{"formula": "trigonal In2Zn2O5 (indium zinc oxide)", "sg": "#164", "case": "lattice fixed to that of Sc2Zn2O5", "xc": "GW (G₀W₀@PBE)", "computed band gap E_g [eV]": 2.1, "observed": "In2Zn2O5 (phase not stated): band gap = 2.8 eV (n-type conducting)"}
{"formula": "triclinic C7H10N2O2", "sg": "#2", "xc": "r²SCAN+D3(BJ)", "a-axis length [Å]": 5.921, "lattice constant b [Å]": 6.068, "lattice parameter c [Å]": 10.71, "mass density [g/cm³]": 1.481, "average nearest-neighbor distance ⟨d_NN⟩ [Å]": 1.121, "d_min(C–first shell) [Å]": 1.085}